Simulation summary

[GGA-PBEsol] Hf₃MoRu₂ intermetallic (No. 123), (110) face, slab thickness = 4.5 Å: vacuum work function = 3.98 eV
[DFT-LDA] AgNiO2 (C2/c), (001) surface, 7.4 Å film: vacuum work function = 5.16 eV
[GGA-PBEsol] CoPt2Cu, (110) film, about 8 Å thick, with Al for the outermost Co: vacuum work function = 5.13 eV
[GGA-PBEsol] Ti2Pd2Sn (R-3m), (10-11) surface, 11.1 Å film: vacuum work function = 3.96 eV
[MGGAC] CaIr₂RhAl₄ intermetallic (No. 166), (10-10) face, slab thickness = 6.1 Å: vacuum work function = 3.15 eV
[r²SCAN] Ag4Cu (C2/m), (001) surface, 11.4 Å film (remark: doubtful: the k-mesh, or the interpolation on it, may be too coarse): vacuum work function = 4.13 eV
[HISS] AuAgIn intermetallic (No. 107), (110) face, slab thickness = 11.2 Å (remark: doubtful): vacuum work function = 4.43 eV
[AM05] Ba₂ZnIn intermetallic (No. 225), (110) face, slab thickness = 8.7 Å: vacuum work function = 1.71 eV